Calculated properties

## tetragonal EuZnSbH [P4/nmm, No. 129]
r2SCAN results
formation energy: -0.66 eV per atom

## monoclinic CrFeSi2 [P2_1, No. 4], double counting: fixed, kelvin: 600
PBEsol+DMFT at 600 K with a fixed double counting results
magnetic ions' share of the states at the poorer edge of the gap by DMFT, taken as 0 if there is no gap or a wide band sets it: 0.0 %

## ilmenite NaNbO3
r²SCAN+rVV10 results
density: 4.32 g/cm³
energy above competing phases: 9 meV/atom
cohesive energy: 6.06 eV/atom
experiment: NaNbO3 (orthorhombic, Pbcm): density = 4.55 g/cm³

## tetragonal ThZnAsN [P4/nmm, No. 129]
r²SCAN+D4 results
formation energy: -1.35 eV per atom

## monoclinic Zn2(NH2)F3 [C2, No. 5]
r2SCAN results
net magnetic moment: 0.00 μB per atom

## orthorhombic Cs2AgP [Cmcm, No. 63], gap: HSE06, wavelength: 589, thickness: 500
an independent-particle absorption spectrum (PBE, shifted to HSE06's gap) results
calculated height of the onset of absorption above the band gap: 0.31 eV
spread of the onset of absorption between polarisations: 0.58 eV
absorption coefficient at 589 nm: 2.75 per μm
limiting solar efficiency of a film 500 nm thick: 23.0 %

## hexagonal Sm5Ge3C [P6_3/mcm, No. 193]
r2SCAN results
remark: 4f moments left out
net magnetic moment: 0.00 μB per atom

## NiOsAs4 [P2/m]
r2SCAN results
density: 9.09 g/cm³
energy above competing phases: 48 meV/atom
cohesive energy: 4.28 eV/atom
states at Fermi level: 0.42 per eV per atom

## monoclinic NaCrF3 [Cc, No. 9]
r2SCAN results
remark: the magnetic order is undecided
net magnetic moment: 0.80 μB per atom

## orthorhombic NiTaTe5 [Cmcm, No. 63]
r²SCAN+rVV10 results
net magnetic moment: 0.00 μB per atom

## triclinic Ca3BeTiN4 [P-1, No. 2]
r2SCAN results
volume: 14.4 Å³ per atom

## HfFe6Ga6 [Immm]
r2SCAN results
largest atomic moment: 2.91 μB
magnetisation: 0.93 T
size of the spin polarisation at Fermi level: 19 %
lead of parallel spins over the best other order: 22 meV per magnetic atom